Calculated properties

1. the reaction Ru(C2H5)* → Ru(CH3CH)* + H* on Ru(0001): RPBE//rev-vdW-DF2 reaction barrier measured from the adsorbed reactant 0.71 eV
2. the reaction PF2O* → PF2* + O* on Mo(110): rev-vdW-DF2 (remark: this method missed its lab check) reaction barrier measured from the adsorbed reactant 0.52 eV
3. the reaction CH2CHC* → CHCHC* + H* on Rh(111): RPBE//rev-vdW-DF2 reaction barrier measured from the adsorbed reactant 0.68 eV